Simulation summary

Calculations on orthorhombic AgMg5Sc6 [Cmmm] with r2SCAN yield an electric field gradient (EFG) Vzz at silver nuclei of -1.61 ×10²¹ V/m² and a silver electric field gradient (EFG) asymmetry parameter of 0.84. Calculations on tetragonal NbFr2SCl5 [I4mm] with r2SCAN+rVV10 yield an electric field gradient (EFG) Vzz at francium nuclei of -5.76 ×10²¹ V/m², a francium electric field gradient (EFG) asymmetry parameter of 0.07, an electric field gradient (EFG) Vzz at niobium nuclei of -9.91 ×10²¹ V/m², a niobium electric field gradient (EFG) asymmetry parameter of 0.00, an unsigned quadrupole coupling constant (QCC) of Nb of 76.7 MHz and a position of the highest-frequency peak in the niobium NQR spectrum of 12.8 MHz. With r2SCAN, we obtain for monoclinic UCa3O6 [P21/c] an electric field gradient (EFG) Vzz at uranium nuclei of 20.3 ×10²¹ V/m² and a uranium electric field gradient (EFG) asymmetry parameter of 0.53. Calculations on monoclinic MoW3Ta6 [P21/m] with r2SCAN yield an electric field gradient (EFG) Vzz at molybdenum nuclei of 0.69 ×10²¹ V/m², a molybdenum electric field gradient (EFG) asymmetry parameter of 0.71, an unsigned quadrupole coupling constant (QCC) of Mo of 0.370 MHz and a position of the highest-frequency peak in the molybdenum NQR spectrum of 0.103 MHz. With r2SCAN+rVV10, we obtain for monoclinic C13H10Cl2N2O [C2/c] an electric field gradient (EFG) Vzz at oxygen nuclei of -12.6 ×10²¹ V/m², an oxygen electric field gradient (EFG) asymmetry parameter of 0.83, an unsigned quadrupole coupling constant (QCC) of O of 7.79 MHz, a position of the highest-frequency peak in the oxygen NQR spectrum of 2.12 MHz, an electric field gradient (EFG) Vzz at nitrogen nuclei of -8.93 ×10²¹ V/m² and a nitrogen electric field gradient (EFG) asymmetry parameter of 0.30. Calculations on tetragonal InPd9Mn2 [P4/mmm] with r2SCAN yield an electric field gradient (EFG) Vzz at manganese nuclei of -0.10 ×10²¹ V/m², a manganese electric field gradient (EFG) asymmetry parameter of 0.00, an unsigned quadrupole coupling constant (QCC) of Mn of 0.793 MHz, a position of the highest-frequency peak in the manganese NQR spectrum of 0.238 MHz, an electric field gradient (EFG) Vzz at indium nuclei of 0.21 ×10²¹ V/m² and an indium electric field gradient (EFG) asymmetry parameter of 0.00. With r2SCAN, we obtain for tetragonal SnHfMg2 [P4/mmm] an electric field gradient (EFG) Vzz at magnesium nuclei of 1.64 ×10²¹ V/m², a magnesium electric field gradient (EFG) asymmetry parameter of 1, an unsigned quadrupole coupling constant (QCC) of Mg of 7.91 MHz, a position of the highest-frequency peak in the magnesium NQR spectrum of 2.09 MHz, an electric field gradient (EFG) Vzz at hafnium nuclei of -4.14 ×10²¹ V/m² and a hafnium electric field gradient (EFG) asymmetry parameter of 0.00. With r2SCAN, we obtain for monoclinic Ta4Ti3Ba2O18 [P21/c] an electric field gradient (EFG) Vzz at barium nuclei of 2.99 ×10²¹ V/m², a barium electric field gradient (EFG) asymmetry parameter of 0.53, an unsigned quadrupole coupling constant (QCC) of Ba of 17.1 MHz and a position of the highest-frequency peak in the barium NQR spectrum of 8.92 MHz. With r2SCAN+rVV10, we obtain for tetragonal AgYTe2 [P-421m] an electric field gradient (EFG) Vzz at silver nuclei of 4.43 ×10²¹ V/m², a silver electric field gradient (EFG) asymmetry parameter of 0.00, an electric field gradient (EFG) Vzz at yttrium nuclei of -1.23 ×10²¹ V/m², an yttrium electric field gradient (EFG) asymmetry parameter of 0.63, an electric field gradient (EFG) Vzz at tellurium nuclei of 12.4 ×10²¹ V/m² and a tellurium electric field gradient (EFG) asymmetry parameter of 0.87. With r2SCAN+U, we obtain for cubic NpGdRa2O6 [Fm-3m] an electric field gradient (EFG) Vzz at radium nuclei of 0.94 ×10²¹ V/m², a radium electric field gradient (EFG) asymmetry parameter of 0.00, an electric field gradient (EFG) Vzz at gadolinium nuclei of 1.27 ×10²¹ V/m², a gadolinium electric field gradient (EFG) asymmetry parameter of 0.00, an unsigned quadrupole coupling constant (QCC) of Gd of 38.9 MHz and a position of the highest-frequency peak in the gadolinium NQR spectrum of 19.4 MHz. Calculations on V6Ni16Si7 [Fm-3m] with r2SCAN yield an electric field gradient (EFG) Vzz at vanadium nuclei of 4.06 ×10²¹ V/m², a vanadium electric field gradient (EFG) asymmetry parameter of 0.27, an unsigned quadrupole coupling constant (QCC) of V of 5.10 MHz and a position of the highest-frequency peak in the vanadium NQR spectrum of 1.08 MHz. Calculations on orthorhombic Sn5Ca [Cmmm] with r2SCAN yield an electric field gradient (EFG) Vzz at calcium nuclei of 1.47 ×10²¹ V/m², a calcium electric field gradient (EFG) asymmetry parameter of 0.78, an unsigned quadrupole coupling constant (QCC) of Ca of 1.45 MHz and a position of the highest-frequency peak in the calcium NQR spectrum of 0.291 MHz. Calculations on cubic PdYSr2O6 [Fm-3m] with r2SCAN yield an electric field gradient (EFG) Vzz at strontium nuclei of 0.00 ×10²¹ V/m², an electric field gradient (EFG) Vzz at yttrium nuclei of 0.00 ×10²¹ V/m², an electric field gradient (EFG) Vzz at palladium nuclei of 0.00 ×10²¹ V/m², an electric field gradient (EFG) Vzz at oxygen nuclei of 8.93 ×10²¹ V/m², an oxygen electric field gradient (EFG) asymmetry parameter of 0.00 and an unsigned quadrupole coupling constant (QCC) of O of 5.53 MHz. Calculations on tetragonal AmCs2Cl4 [I4/mmm] with r2SCAN+rVV10 yield an electric field gradient (EFG) Vzz at cesium nuclei of -3.46 ×10²¹ V/m², a cesium electric field gradient (EFG) asymmetry parameter of 0.00, an unsigned quadrupole coupling constant (QCC) of Cs of 0.287 MHz and a position of the highest-frequency peak in the cesium NQR spectrum of 0.062 MHz. Calculations on orthorhombic CoNaK2F6 [Immm] with r2SCAN+U yield an electric field gradient (EFG) Vzz at potassium nuclei of -0.24 ×10²¹ V/m², a potassium electric field gradient (EFG) asymmetry parameter of 0.61, an unsigned quadrupole coupling constant (QCC) of K of 0.357 MHz, a position of the highest-frequency peak in the potassium NQR spectrum of 0.189 MHz, an electric field gradient (EFG) Vzz at sodium nuclei of -0.117 ×10²¹ V/m² and a sodium electric field gradient (EFG) asymmetry parameter of 0.14. With r2SCAN, we obtain for Na2Lu2B2TeO10 [P21/c] an electric field gradient (EFG) Vzz at sodium nuclei of -1.04 ×10²¹ V/m², a sodium electric field gradient (EFG) asymmetry parameter of 0.26, an unsigned quadrupole coupling constant (QCC) of Na of 2.62 MHz, a position of the highest-frequency peak in the sodium NQR spectrum of 1.33 MHz, an electric field gradient (EFG) Vzz at lutetium nuclei of -9.68 ×10²¹ V/m² and a lutetium electric field gradient (EFG) asymmetry parameter of 0.47.